Computed values

Formula; Symmetry; System; Method; Remark; Hole mass (harmonic mean over directions) [m_e]
F6GaRu; R-3; -; HSE06; doubtful; 9.128
C2H4O2SSe; Pc; under 4.5 GPa pressure; r2SCAN+rVV10+SOC; -; 1.180
CaPbSnSrTe4; P2/m; uniaxial strain ∥ [010]: +1%; GLLB-SC; -; 0.371
Cs4O4Ru; C2/m; -; PBEsol; doubtful: the gap is so narrow that the bands may be inverted; 3.520
C13H12Cl2N2OZn; P-1; -; MS0; doubtful; 7.237
GaInS2Se; Cm; -; TASK; -; 0.946
carbon dioxide (CO2); C2/c; -; LDA; doubtful; 2.638
SbInF6; R-3; -; r2SCAN; doubtful; 1.715